DFT results

| crystal | space group | system | method | remark | density of states N(E) averaged over approximately E_F ± 0.4 eV [states/eV per atom] |
|---|---|---|---|---|---|
| Co2AuTe4 | I41/amd | neutral Te-on-Au antisite, 28-atom cell | EV93 | - | 0.429 |
| MoTa₃W₄ | No. 146 | W(Ta)⁰ center, 32-atom supercell | HISS | - | 0.591 |
| Si3C4 | Imm2 | - | HSEsol | - | 0.092 |
| PSSb₂Sc₄ | No. 10 | Sc(Sb)⁰ center (site 1 of 2), 32-atom supercell | DFT (r2SCAN) | - | 0.528 |
| Y6Ge2BiTe3 | C2/m | - | DFT-PBEsol | doubtful: it relaxed to a cell whose proportions differ from the given one's by over 8% | 0.246 |
| Al₉CaSr₄ | No. 166 | Oᵢ⁰ center, 28-atom supercell | DFT-PBEsol | - | 0.425 |
| OScTi | No. 129 | - | DFT-PBEsol | - | 0.816 |
| Ba2Ti2O5 | P4/mmm | - | HLE17 | - | 0.445 |
| Ta2Se3Te | P-6m2 | neutral Se vacancy (site 2 of 3), 36-atom cell | rev-vdW-DF2 | - | 0.689 |
| Nb3Mo3Al2C4 | P3m1 | neutral Al vacancy (next to 6 Al and 6 Mo), 48-atom cell | HISS | - | 0.330 |
| As₆La₅Y | No. 12 | - | vdW-DF3-opt1 | - | 0.158 |
| SScTe | No. 63 | Br(Te) center, substituted fraction x = 1/12 | DFT (r2SCAN) | - | 0.289 |
| Mg₃Pd₂RhY₃ | No. 157 | Mgᵢ⁰ center, 27-atom supercell | hybrid DFT (HSE06) | - | 0.540 |
| AsRhTi | No. 157 | Va(Rh)⁰ center, 27-atom supercell | DFT-PBEsol | - | 0.774 |
| Ga₂Mg₆Pt | No. 157 | Sn(Mg) center (13-fold site), substituted fraction x = 1/36 | DFT (r2SCAN) | - | 0.342 |
| ZrTi3N2 | Amm2 | neutral Ti-on-Zr antisite, 24-atom cell | r2SCAN+D3(BJ)-ATM+SOC | - | 0.491 |